First-principles data

Si₀.₅Ge₀.₅(100) terminated with OH on the Si atom and H on the Ge atom of every dimer, on alternate sides of the row, reaction HfCl4 → HfCl3* + Cl* (opening one of the surface's Si-Si bonds), 1.22 nm² supercell; r2SCAN+rVV10 (remark: not checked against measurements; one random arrangement of the alloy); reaction energy from the separated reactants to the adsorbed products: 1.38 eV
OH-terminated hexagonal La₂O₃(0001) at a coverage of 10.0 OH nm⁻², reaction O-H* + HfCl4 → O-HfCl3* + HCl at a full inhibitor layer of butanethiol (bound by BuSH + OH* → C4H9S* + H2O; 5.8 per nm²), 1.20 nm² supercell; HSE06-D3(BJ)//r2SCAN+rVV10 (remark: not checked against measurements; other bonds change too; the slab has a lower form; the surface has many forms, and lower ones may exist); reaction energy between isolated reactants and isolated products: 0.80 eV